DFT results

Formula & Functional & Result \\
\hline
exchange reaction In(C$_2$H$_5$)F$_2$(g) + Zn(C$_2$H$_5$)$_2$(g) → In(C$_2$H$_5$)$_2$F(g) + Zn(C$_2$H$_5$)F(g) & ωB97X-D3(BJ) & In-F distance (reacting bond in the first reactant) 1.95 Å; In-F Mayer bond order (reacting bond in the first reactant) 0.84; Hirshfeld charge on the In in the first reactant 0.78 e; Zn-C distance (reacting bond in the second reactant) 1.96 Å; Zn-C Mayer bond order (reacting bond in the second reactant) 0.97; Hirshfeld charge on the Zn in the second reactant 0.48 e \\
exchange reaction InHF$_2$(g) + BH$_3$(g) → InH$_2$F(g) + BH$_2$F(g) & ωB97X-D3(BJ) & In-F distance (reacting bond in the first reactant) 1.94 Å; In-F Mayer bond order (reacting bond in the first reactant) 0.86; Hirshfeld charge on the In in the first reactant 0.80 e; B-H distance (reacting bond in the second reactant) 1.20 Å; B-H Mayer bond order (reacting bond in the second reactant) 0.98; Hirshfeld charge on the B in the second reactant 0.18 e \\